DFT results

| Formula | Case | Theory | Remark | Result |
|---|---|---|---|---|
| fcc Cu(111) with one substitutional Sn atom per cell in its top layer | periodic surface cell of 89 Å² | LAK + Boltzmann transport | the same calculation in r2SCAN missed its lab check | non-specularity 1 − p of electron scattering (0 if specular) 0.459; dρ/d(1/t) per surface in the thick-film limit 5.39 μΩ cm nm; per-defect diffuse scattering cross section 22.7 Å²; Δ(ρd) at 1 defect/nm², relative to the clean surface 2.66 μΩ cm nm |
| bcc Mo(110) with one surface Mo vacancy per cell | 112 Å² surface cell | LAK + Boltzmann transport | the same calculation in r2SCAN missed its lab check | non-specularity 1 − p of electron scattering (0 if specular) 0.434; Δρ·d per surface, thick-film limit, averaged over current directions 4.72 μΩ cm nm; resistivity size-effect coefficient per surface, Δρ × t, thick-film limit, transport along [001] 5.39 μΩ cm nm; resistivity size-effect coefficient per surface, Δρ × t, thick-film limit, transport along [1-10] 4.06 μΩ cm nm; per-defect diffuse scattering cross section 38.2 Å²; Δ(ρd) at 1 defect/nm², relative to the clean surface 4.16 μΩ cm nm |
| Cl-adsorbed hcp Ru(0001) surface with one Cl adatom per surface cell | periodic surface cell of 101 Å² | LAK + Boltzmann transport | the same calculation in r2SCAN missed its lab check | non-specularity 1 − p of electron scattering (0 if specular) 0.159; dρ/d(1/t) per surface in the thick-film limit 1.14 μΩ cm nm; per-defect diffuse scattering cross section 12.5 Å²; Δ(ρd) at 1 defect/nm², relative to the clean surface 0.90 μΩ cm nm |